Calculated properties

orthorhombic TiSi₂ (Cmcm), Nb in solid solution, rich limits set by the pure elements or spontaneous vacancies, ignoring other compounds; r²SCAN (remark: this method missed its lab check; this route is in doubt); equilibrium activation energy Q for diffusion via Ti vacancies in the Ti-rich limit, measured from its lowest-energy site: 8.06 eV; equilibrium activation energy for diffusion by the Ti vacancy mechanism, relative to its most stable site (Si-rich limit): 6.65 eV
tetragonal Ti₂N (P4₂/mnm), Zn in solid solution, rich limits set by the pure elements or spontaneous vacancies, ignoring other compounds; r²SCAN (remark: this method missed its lab check); equilibrium activation energy Q for diffusion via Ti vacancies in the Ti-rich limit, measured from its lowest-energy site: 6.03 eV; equilibrium activation energy for diffusion by the Ti vacancy mechanism, relative to its most stable site (N-rich limit): 3.62 eV
hexagonal Ti₅Si₃ (P6₃/mcm), Ge in solid solution, rich limits set by the pure elements or spontaneous vacancies, ignoring other compounds; PBEsol on r2SCAN geometries (remark: the same calculation in r2SCAN missed its lab check; this route is in doubt); equilibrium activation energy Q for diffusion via Ti vacancies in the Ti-rich limit, measured from its lowest-energy site: 9.13 eV; equilibrium activation energy for diffusion by the Ti vacancy mechanism, relative to its most stable site (Si-rich limit): 4.74 eV
hexagonal TiB₂ (P6/mmm), Mg in solid solution, rich limits set by the pure elements or spontaneous vacancies, ignoring other compounds; RPBE on r2SCAN geometries (remark: the same calculation in r2SCAN missed its lab check; may not be converged with the cell's size; this route is in doubt); equilibrium activation energy Q for diffusion via Ti vacancies in the Ti-rich limit, measured from its lowest-energy site: 10.52 eV; equilibrium activation energy for diffusion by the Ti vacancy mechanism, relative to its most stable site (B-rich limit): 7.42 eV